First-principles data

Q: What does PBEsol give for MoS3 in Imma, orthorhombic?
A: The density of states within about 0.4 eV of the Fermi level is 0.617 states/eV per atom.

Q: What does r2SCAN+D3(BJ) give for an atomically thin sheet of In2SeTe in Cm, monoclinic (2 layers) (remark: doubtful)?
A: The electron affinity is 4.14 eV.

Q: What does PBEsol give for a (11-20) slab of AgInSn in P3m1, trigonal (8.7 Å film)?
A: The density of states within about 0.2 eV of the Fermi level is 0.345 states/eV per atom.

Task: estimate the PBE result for As substituting for Se (next to 2 Sn and 1 Ti) in TiSn3S6Se2 in Cm (1 in 4).
Answer: substitution energy 1.64 eV